crystal & case & method & remark & result \\
\hline
MgO in the rock-salt structure with Be occupying 1 of the 16 Mg sites in the cell & (111) film at 0% biaxial strain, space group R3m, pseudocubic axes a ≤ b ≤ c, single domain at 0 K and fixed strain & r²SCAN+rVV10 with PBEsol's Born charges and ε∞ & this method missed its lab check; r2SCAN+rVV10 misses the rise in permittivity seen in real (Be,Mg)O films & isotropic average of the static dielectric tensor 9.80; static relative permittivity along the film normal 9.67; static k-value in the a direction 9.80; static permittivity in the b direction 9.80; static dielectric constant along c 9.80 \\
P42/nmc Hf$_{0.25}$Zr$_{0.75}$O$_2$ containing 6.25% uncompensated V_O per O site & stress-free, one quasi-random Zr24Hf8O60 cell & LDA & the same calculation in r2SCAN+rVV10 missed its lab check & one third of the trace of the static dielectric tensor at fixed strain 45.1; smallest principal value of ε$_r$^S (static) 21.0; intermediate principal low-frequency dielectric constant at constant strain, ionic plus electronic 55.1; maximum principal value of the clamped static dielectric tensor (constant strain) 59.3 \\
polar Pca2₁ phase of ZrO$_2$ with 3.12 cat.% Ba and compensating vacancies on 1.56% of O sites & (001) film at 0% biaxial strain, one quasi-random Zr31BaO63 cell & PBEsol & not checked against measurements & one third of the trace of the static dielectric tensor at fixed strain 26.7; film k value (static, out-of-plane, fixed strain) 28.5; average high-frequency dielectric constant ε$_∞$ 5.48; static k value along the long a-axis at fixed strain 23.2; ε$_{22}$^S (static) 28.3; ε$_{33}$^S (static, polar axis c) 28.5 \\
HfO$_2$, tetragonal, S.G. P42/nmc, cation sites 6.25% Al and 6.25% V & stress-free, one quasi-random Hf28Al2V2O64 cell & LDA & the same calculation in r2SCAN+rVV10 missed its lab check; the tetragonal cell is distorted, and is tetragonal only on average & one third of the trace of the static dielectric tensor at fixed strain 31.7; smallest principal value of ε$_r$^S (static) 19.4; intermediate principal low-frequency dielectric constant at constant strain, ionic plus electronic 36.3; maximum principal value of the clamped static dielectric tensor (constant strain) 39.3 \\
polar orthorhombic (Pca21) ZrO$_2$ with Sc on 12.5% of the cation sites and Ta on 12.5% of the cation sites & stress-free, one quasi-random Zr24Sc4Ta4O64 cell & LDA & - & one third of the trace of the static dielectric tensor at fixed strain 24.8; static k value along the long a-axis at fixed strain 21.8; ε$_{22}$^S (static) 27.2; ε$_{33}$^S (static, polar axis c) 25.5 \\
polar orthorhombic (Pca21) Hf$_{0.5}$Zr$_{0.5}$O$_2$ with Y on 3.12% of the cation sites and Ta on 3.12% of the cation sites & stress-free, one quasi-random Hf15Zr15YTaO64 cell & PBEsol & - & one third of the trace of the static dielectric tensor at fixed strain 24.5; static k value along the long a-axis at fixed strain 21.5; ε$_{22}$^S (static) 27.1; ε$_{33}$^S (static, polar axis c) 24.9 \\
TiO$_2$ in the anatase structure & (100) film at +3% biaxial strain, space group Imma, the ideal anatase cell's axes, single domain at 0 K and fixed strain & PBEsol & the same calculation in r2SCAN+rVV10 missed its lab check & isotropic average of the static dielectric tensor 76.9; static relative permittivity along the film normal 47.9; static k-value in the a direction 47.9; static permittivity in the b direction 153; static dielectric constant along c 29.6 \\
tetragonal (P42/nmc) HfO2 with Al on 3.12% of the cation sites and V on 3.12% of the cation sites & stress-free, one quasi-random Hf30AlVO64 cell & r2SCAN & the same calculation in r2SCAN+rVV10 missed its lab check; the tetragonal cell is distorted, and is tetragonal only on average & one third of the trace of the static dielectric tensor at fixed strain 47.1; smallest principal value of ε$_r$^S (static) 19.6; intermediate principal low-frequency dielectric constant at constant strain, ionic plus electronic 53.5; maximum principal value of the clamped static dielectric tensor (constant strain) 68.3 \\
rutile-structured TiO$_2$ with In-for-Ti and Cl-for-O substitutions (2 and 2, respectively, per 8-f.u. supercell) & lowest arrangement found, stress-free, space group Imma, the ideal rutile cell's axes a ≤ b, single domain at 0 K and fixed strain & r²SCAN+rVV10 with PBEsol's Born charges and ε∞ & this method missed its lab check; undoped rutile TiO2 comes out much too soft & isotropic average of the static dielectric tensor 102; static k-value in the a direction 137; static permittivity in the b direction 137; static dielectric constant along c 33.3 \\
polar orthorhombic (Pca21) Hf0.5Zr0.5O2 with In on 6.25% of the cation sites and Ta on 6.25% of the cation sites & stress-free, one quasi-random Hf14Zr14In2Ta2O64 cell & LDA & - & one third of the trace of the static dielectric tensor at fixed strain 23.0; static k value along the long a-axis at fixed strain 20.4; ε$_{22}$^S (static) 25.3; ε$_{33}$^S (static, polar axis c) 23.2 \\
polar Pca2₁ phase of HfO$_2$ with 6.25 cat.% Sc and compensating vacancies on 1.56% of O sites & (001) film at 0% biaxial strain, one quasi-random Hf30Sc2O63 cell & r²SCAN+rVV10 & not checked against measurements & one third of the trace of the static dielectric tensor at fixed strain 20.8; film k value (static, out-of-plane, fixed strain) 21.7; average high-frequency dielectric constant ε$_∞$ 4.70; static k value along the long a-axis at fixed strain 18.5; ε$_{22}$^S (static) 22.1; ε$_{33}$^S (static, polar axis c) 21.7 \\
monoclinic P21/c ZrO$_2$ with 6.25% Si substitution on the cation sublattice and 1.56% uncompensated vacancies on the O sublattice & stress-free, one quasi-random Zr30Si2O63 cell & r2SCAN & not checked against measurements & one third of the trace of the static dielectric tensor at fixed strain 19.6; average high-frequency dielectric constant ε$_∞$ 4.84; smallest principal value of ε$_r$^S (static) 16.7; intermediate principal low-frequency dielectric constant at constant strain, ionic plus electronic 20.0; maximum principal value of the clamped static dielectric tensor (constant strain) 22.2 \\
monoclinic (P21/c) HfO2 with Ga on 9.38% of the cation sites and P on 9.38% of the cation sites & stress-free, one quasi-random Hf26Ga3P3O64 cell & LDA & - & one third of the trace of the static dielectric tensor at fixed strain 16.8; smallest principal value of ε$_r$^S (static) 14.6; intermediate principal low-frequency dielectric constant at constant strain, ionic plus electronic 16.3; maximum principal value of the clamped static dielectric tensor (constant strain) 19.4 \\
tetragonal (P42/nmc) HfO2 with Gd on 6.25% of the cation sites and compensating vacancies on 1.56% of the O sites & clamped to the polar phase's (001) plane at -3% biaxial strain, in its own lowest orientation, one quasi-random Hf30Gd2O63 cell & r²SCAN+rVV10 & this method missed its lab check & one third of the trace of the static dielectric tensor at fixed strain 40.1; out-of-plane static dielectric constant at fixed strain, with the fourfold axis along the film normal 19.1; smallest principal value of ε$_r$^S (static) 19.1; intermediate principal low-frequency dielectric constant at constant strain, ionic plus electronic 48.1; maximum principal value of the clamped static dielectric tensor (constant strain) 53.2 \\
tetragonal (P42/nmc) Hf0.5Zr0.5O2 with Al on 6.25% of the cation sites and compensating vacancies on 1.56% of the O sites & clamped to the polar phase's (111) plane at -1% biaxial strain, in its own lowest orientation, one quasi-random Hf15Zr15Al2O63 cell & r2SCAN & the same calculation in r2SCAN+rVV10 missed its lab check; the tetragonal cell is distorted, and is tetragonal only on average & one third of the trace of the static dielectric tensor at fixed strain 37.0; static permittivity normal to the film at fixed strain, with its fourfold axis at about 55° to the film's normal 38.1; smallest principal value of ε$_r$^S (static) 19.5; intermediate principal low-frequency dielectric constant at constant strain, ionic plus electronic 44.1; maximum principal value of the clamped static dielectric tensor (constant strain) 47.5 \\
Ruddlesden-Popper phase Sr$_2$TiO$_4$ with 2 Ca substituted for Sr in a cell of 4 formula units & lowest arrangement found, stress-free, space group Cmm2, the ideal Ruddlesden-Popper cell's axes a ≤ b, single domain at 0 K and fixed strain & LDA & the same calculation in r2SCAN+rVV10 missed its lab check; a very soft mode makes the permittivity uncertain along one axis; its symmetry isn't settled & isotropic average of the static dielectric tensor 57.0; static k-value in the a direction 64.5; static permittivity in the b direction 87.3; static dielectric constant along c 19.2 \\
polar Pca2₁ phase of HfO$_2$ with 6.25 cat.% Er and compensating vacancies on 1.56% of O sites & (001) film at -2% biaxial strain, one quasi-random Hf30Er2O63 cell & LDA & not checked against measurements & one third of the trace of the static dielectric tensor at fixed strain 20.0; film k value (static, out-of-plane, fixed strain) 21.3; average high-frequency dielectric constant ε$_∞$ 5.11; static k value along the long a-axis at fixed strain 17.6; ε$_{22}$^S (static) 21.1; ε$_{33}$^S (static, polar axis c) 21.3 \\
t-phase Hf$_{0.5}$Zr$_{0.5}$O$_2$ (P42/nmc) with 6.25% Ba (cation-site basis) and 3.12% compensating O vacancies (O-site basis) & stress-free, one quasi-random Hf15Zr15Ba2O62 cell & r²SCAN+rVV10 & this method missed its lab check; the tetragonal cell is distorted, and is tetragonal only on average; linear only in small fields & one third of the trace of the static dielectric tensor at fixed strain 39.4; smallest principal value of ε$_r$^S (static) 26.3; intermediate principal low-frequency dielectric constant at constant strain, ionic plus electronic 29.3; maximum principal value of the clamped static dielectric tensor (constant strain) 62.7 \\
polar o-HfO$_2$ with 6.25% of the cations replaced by Sr, placed by filling adjacent cation planes normal to its b axis in turn, and 3.12% of the O sites vacant for compensation & stress-free, Hf30Sr2O62 cell & HSE06 & - & one third of the trace of the static dielectric tensor at fixed strain 21.9; static k value along the long a-axis at fixed strain 20.2; ε$_{22}$^S (static) 22.0; ε$_{33}$^S (static, polar axis c) 23.5 \\
Ta,N-codoped t-Hf$_{0.5}$Zr$_{0.5}$O$_2$ (P42/nmc) with 6.25% Ta on the cation sublattice and 3.12% N on the anion sublattice & stress-free, one quasi-random Hf15Zr15Ta2O62N2 cell & r2SCAN & the same calculation in r2SCAN+rVV10 missed its lab check; the tetragonal cell is distorted, and is tetragonal only on average; the cell is held, and may deform if free; functionals disagree widely & one third of the trace of the static dielectric tensor at fixed strain 39.0; smallest principal value of ε$_r$^S (static) 19.4; intermediate principal low-frequency dielectric constant at constant strain, ionic plus electronic 44.8; maximum principal value of the clamped static dielectric tensor (constant strain) 52.7 \\
polar o-phase (Pca21) ZrO$_2$ containing uncompensated O vacancies at a site concentration of 1.56% & (001) film at +2% biaxial strain, Zr32O63 cell & PBEsol & not checked against measurements & one third of the trace of the static dielectric tensor at fixed strain 28.9; film k value (static, out-of-plane, fixed strain) 29.4; average high-frequency dielectric constant ε$_∞$ 5.80; static k value along the long a-axis at fixed strain 24.3; ε$_{22}$^S (static) 32.9; ε$_{33}$^S (static, polar axis c) 29.4 \\
tetragonal (P42/nmc) HfO2 with Y on 12.5% of the cation sites and compensating vacancies on 3.12% of the O sites & clamped to the polar phase's (001) plane at 0% biaxial strain, in its own lowest orientation, one quasi-random Hf28Y4O62 cell & r2SCAN & the same calculation in r2SCAN+rVV10 missed its lab check; the tetragonal cell is distorted, and is tetragonal only on average & one third of the trace of the static dielectric tensor at fixed strain 31.0; out-of-plane static permittivity at fixed strain, fourfold axis in plane 40.7; smallest principal value of ε$_r$^S (static) 20.2; intermediate principal low-frequency dielectric constant at constant strain, ionic plus electronic 31.9; maximum principal value of the clamped static dielectric tensor (constant strain) 40.8 \\
t-phase HfO$_2$ (P42/nmc) with 6.25% Al (cation-site basis) and 1.56% compensating O vacancies (O-site basis) & clamped to the polar phase's (111) plane at 0% biaxial strain, in its own lowest orientation, one quasi-random Hf30Al2O63 cell & PBEsol & the same calculation in r2SCAN+rVV10 missed its lab check; the tetragonal cell is distorted, and is tetragonal only on average & one third of the trace of the static dielectric tensor at fixed strain 30.6; static permittivity normal to the film at fixed strain, with its fourfold axis at about 55° to the film's normal 31.4; smallest principal value of ε$_r$^S (static) 22.2; intermediate principal low-frequency dielectric constant at constant strain, ionic plus electronic 32.6; maximum principal value of the clamped static dielectric tensor (constant strain) 37.1 \\
perovskite-phase SrTiO$_3$ with Zr occupying 2 of the Ti sites in 8 formula units & one quasi-random cell, stress-free, space group Cc, pseudocubic axes a ≤ b ≤ c, single domain at 0 K and fixed strain & PBEsol & the same calculation in r2SCAN+rVV10 missed its lab check; a very soft mode makes the permittivity uncertain along one axis; functionals disagree over twofold along one direction; the cell is polar, so this may be a frozen ferroelectric's response; omits the quantum motion that keeps real SrTiO3 non-polar & isotropic average of the static dielectric tensor 116; static k-value in the a direction 149; static permittivity in the b direction 149; static dielectric constant along c 49.4 \\